Calculations on Y6PbGe3Si4 (space group P1) (-4.5% biaxial strain in the (001) plane, other dimensions held) with PBEsol yield a D(E) averaged from about 0.4 eV below to about 0.4 eV above EF of 0.395 states/eV per atom, a strain energy Es of 68.38 meV/atom and a half-trace of the in-plane stress tensor (compression negative) of -12.70 GPa.
Calculations on Ni2Cu4Al (space group R3m) (-2.4% biaxial strain in the (0001) plane, other dimensions held) with PBEsol yield a D(E) averaged from about 0.2 eV below to about 0.2 eV above EF of 0.603 states/eV per atom and a half-trace of the in-plane stress tensor (compression negative) of -10.97 GPa.